tetragonal ordered Mg0.5Zn0.5S (I-42d) by G0W0 with spin-orbit coupling → calculated energy band gap 4.56 eV
orthorhombic SnIrRhTe (Pmn21) by hybrid DFT (HSE06) → calculated energy band gap 0.00 eV
tetragonal Al4InTl3Na4K4F24 (P-42m) by hybrid DFT (HSE06) → calculated energy band gap 5.55 eV
triclinic Sb3AsI12Br8Cl24 (P-1) by an optimally tuned hybrid with spin-orbit coupling → calculated energy band gap 2.23 eV
LiAg2SbS4 (I-4) by an optimally tuned hybrid with spin-orbit coupling → calculated energy band gap 2.22 eV
Li3Cu3Zn2Al6SeS13 (P1) by hybrid DFT (HSE06) → calculated energy band gap 3.02 eV
TmNb3MoS8 (P63/mmc) by DFT (r2SCAN) (remark: 4f levels left out) → calculated energy band gap 0.59 eV
hexagonal WTiMgBa3O9 (P63mc) by hybrid DFT (HSE06) → calculated energy band gap 4.34 eV
Hf2(O2)(PO4)2 (Cmce) by DFT (r2SCAN) → calculated energy band gap 4.51 eV
triclinic Zn7GeS8H8Cl8 (P1) by hybrid DFT (HSE06) → calculated energy band gap 4.42 eV
tetragonal Mg14CuBS16 (I-42m) by r2SCANh → calculated energy band gap 2.82 eV
orthorhombic Ca2GeSe4 (Pnma) by r2SCAN+rVV10 → calculated energy band gap 2.16 eV
hexagonal Ga3Co12Sc2Y (P6/mmm) by DFT (r2SCAN) → calculated energy band gap 0.00 eV
triclinic Zr9Hf3O23 (P1) by hybrid DFT (HSE06) → calculated energy band gap 2.12 eV
orthorhombic V3Ta2O12 (Pbcn) by DFT (r2SCAN) → calculated energy band gap 0.00 eV
Al3VO6 (P2) by hybrid DFT (HSE06) → calculated energy band gap 2.83 eV
tetragonal In4Zr5 (I4/mmm) by DFT (PBEsol) → calculated energy band gap 0.00 eV
trigonal CuNiAs2 (P-3m1) by DFT (r2SCAN) → calculated energy band gap 0.00 eV
rhombohedral copper(I) hexafluoroarsenate (R-3) by DFT (r2SCAN) → calculated energy band gap 0.00 eV
triclinic In2Li9N5 (P-1) by hybrid DFT (HSE06) → calculated energy band gap 2.29 eV
cubic Sn2RuBa6 (Fm-3m) by hybrid DFT (HSE06) → calculated energy band gap 0.00 eV
trigonal Sc4Tl2N3 (P-3m1) by DFT (r2SCAN) → calculated energy band gap 0.00 eV
orthorhombic copper divanadate (Cmcm) by r2SCAN+U+rVV10 → calculated energy band gap 1.81 eV [measured: Cu2V2O7 (phase not stated): band gap = 2.2 eV (sonication-assisted sol-gel sample)]
LiBa4Ta3N8 (P21/c) by hybrid DFT (HSE06) → calculated energy band gap 3.29 eV